{"compound": "CoRh3Pt2", "space_group": "C2/m", "method": "r2SCAN", "nearest-neighbour bond length d(Co–Pt) [Å]": 2.65, "nearest-neighbour bond length d(Rh–Pt) [Å]": 2.65, "nearest-neighbour bond length d(Co–Rh) [Å]": 2.66}